Computed values

Formula	Space group	Functional	Enthalpy of formation [eV per atom]
Ge3O4	Pbam	r2SCAN	-1.39
B4TeO8	C2/c	r2SCAN	-2.19
Sc3FeIn3Ge2	P-62m	r2SCAN	-0.46
CsMgZnCl5	C2/c	r²SCAN+rVV10	-1.96
HfTiC2	P4/mmm	r2SCAN	-0.97
Zr2Ir2Au	P4/mbm	r2SCAN	-0.78
CaCu(SeO3)2	C2/c	r2SCAN	-1.42
ZrNi9Sn2	P4/mmm	r2SCAN	-0.23
Y2RuSi2	C2/m	r2SCAN	-0.92
Y2ZrIr3	P-3m1	r2SCAN	-0.86
C18H16MnN5O4	P-1	r²SCAN+rVV10	-0.19
ScAgGa2	Pnma	r2SCAN	-0.46